According to DFT (r2SCAN), the (100) surface of Sc4CN (P2/m) (ending in 2 Sc over CN) has a work function φ of 3.8 eV.
According to DFT (r2SCAN), the tetragonal GeTiY (101) surface (I4/mmm) (outermost layer half a plane of Y, subsurface Ti) has a work function φ of 3.3 eV.
According to DFT (r2SCAN), the orthorhombic ordered W0.75Mo0.25 (101) surface (Immm) (outermost layer W, subsurface W and Mo) has a work function φ of 4.0 eV.
At the DFT (r2SCAN) level, the monoclinic B3C4Gd4 (001) surface (P2/m) (outermost layer C, subsurface Gd) shows a work function φ of 3.3 eV.
At the DFT (r2SCAN) level, the zinc-blende Sn0.5Ge0.5 (111) surface (outermost layer Ge, subsurface Sn) shows a work function φ of 4.8 eV.
According to DFT (r2SCAN), the (100) surface of Y2MnCoSi2C (Cm) (ending in half a plane of Y over C, Y and Si) has a work function φ of 3.1 eV.
According to DFT (r2SCAN), the orthorhombic Si11Yb8 (011) surface (Imm2) (outermost layer Yb, subsurface Si) has a work function φ of 3.5 eV.
At the DFT (r2SCAN) level, the monoclinic Cu2GdO4 (11-1) surface (C2/c) (outermost layer O, subsurface O and 3 Cu) shows a work function φ of 6.5 eV.
According to DFT (r2SCAN), the orthorhombic ordered TiGe0.25Si1.75 (011) surface (I212121) (outermost layer TiSi2, subsurface TiSi2 and TiGeSi) has a work function φ of 4.1 eV.
According to DFT (r2SCAN), the spinel Ni3O4 (311) surface (outermost layer Ni, subsurface 3 O) has a work function φ of 5.0 eV.
According to r2SCAN+rVV10, the hexagonal AsBaPd (10-10) surface (P-6m2) (outermost layer half a plane of Ba, subsurface Pd) has a work function φ of 2.4 eV.
At the DFT (r2SCAN) level, the (112) surface of SrPdIn4 (Cmcm) (ending in In over Pd) shows a work function φ of 3.8 eV.
According to r2SCAN+rVV10, the rock-salt mercury(II) telluride (110) surface (outermost layer HgTe, subsurface HgTe) has a work function φ of 5.0 eV. In the lab, HgTe (F-43m) shows a work function of 5.9 eV.
According to DFT (r2SCAN), the B2 InRh (111) surface (outermost layer half a plane of In, subsurface Rh) has a work function φ of 4.3 eV.
According to DFT (r2SCAN), the (001) surface of BaIrGe3 (I4mm) (ending in half a plane of Ba over Ir) has a work function φ of 1.9 eV.
According to DFT (r2SCAN), the cubic Laves phase HoPt2 (110) surface (outermost layer Pt, subsurface HoPt) has a work function φ of 4.4 eV.
At the DFT (r2SCAN) level, the (10-10) surface of Ti6ON2 (P-31m) (ending in Ti2O over Ti2N) shows a work function φ of 3.1 eV.
According to DFT (r2SCAN), the monoclinic Ag3CrF7 (110) surface (Cm) (outermost layer F, subsurface Ag) has a work function φ of 6.5 eV.
According to DFT (r2SCAN), the hexagonal AlMgY (10-10) surface (P-62m) (outermost layer AlMgY, subsurface Mg) has a work function φ of 3.5 eV.
At the DFT (r2SCAN) level, the (211) surface of LuCu2O4 (I41/a) (ending in LuO2 over Cu3O2) shows a work function φ of 5.0 eV.
According to DFT (r2SCAN), the orthorhombic AlGeSc (001) surface (Cmcm) (outermost layer Al, subsurface ScGe) has a work function φ of 4.3 eV.
At the DFT (r2SCAN) level, the (001) surface of Ho2Ni2In (Cmmm) (ending in 2 Ho over Ni2In) shows a work function φ of 3.2 eV.
According to DFT (r2SCAN), the monoclinic CLa2Si2W2 (100) surface (C2/m) (outermost layer La, subsurface C) has a work function φ of 2.1 eV.
According to DFT (r2SCAN), the hexagonal ordered Ti2In0.5Ga0.5N (0001) surface (P-6m2) (outermost layer In, subsurface Ti) has a work function φ of 3.8 eV.
At the DFT (r2SCAN) level, the tetragonal Au2Ge2Sr (001) surface (I4/mmm) (outermost layer half a plane of Sr, subsurface Ge) shows a work function φ of 2.3 eV.
At the DFT (r2SCAN) level, the monoclinic GaLaNi (001) surface (P21/c) (outermost layer LaGa, subsurface Ni) shows a work function φ of 3.2 eV.
At the DFT (r2SCAN) level, the L12 NbZn3 (110) surface (outermost layer 2 Zn, subsurface NbZn) shows a work function φ of 4.2 eV.
According to DFT (r2SCAN), the orthorhombic Sn2Zr (001) surface (Fddd) (outermost layer Sn2Zr, subsurface Sn2Zr) has a work function φ of 4.0 eV.
According to r2SCAN+rVV10, the monoclinic BiGeLa4Te2 (10-1) surface (P2/m) (outermost layer La2GeTe, subsurface La) has a work function φ of 3.1 eV.
According to DFT (r2SCAN), the cubic CRu3Zr (100) surface (Pm-3m) (outermost layer Ru2C, subsurface ZrRu) has a work function φ of 5.0 eV.
According to DFT (r2SCAN), the monoclinic ordered NiGe0.75Si0.25 (001) surface (P21/m) (outermost layer Ge, subsurface Ni, Ni and Si) has a work function φ of 4.5 eV.
According to DFT (r2SCAN), the (110) surface of NbPtB (Cmcm) (ending in half a plane of Pt over Nb) has a work function φ of 4.4 eV.